Simulation summary

At the DFT (r2SCAN) level, LiUO3 (R3c) shows a highest spin moment of any atom of 1.095 Bohr magnetons.
According to DFT-PBEsol, As_Sn in tetragonal Sn₂TiO₄ (P4₂/mbc) (1 in 8) (remark: doubtful) has a total magnetic moment per cell of 0.933 Bohr magnetons.
According to DFT (r2SCAN), a (11-20) slab of rhombohedral dibarium nitride (R-3m) (3.9 Å film) has a density of states N(E) averaged over approximately EF ± 0.2 eV of 0.521 states/eV per atom.
According to MACE-MPA-0+D3(BJ) (machine-learned potential), S_O (site 5 of 6) in triclinic bismuth tetratitanate (P-1) (1 in 22) has a substitutional energy of 4.1 eV.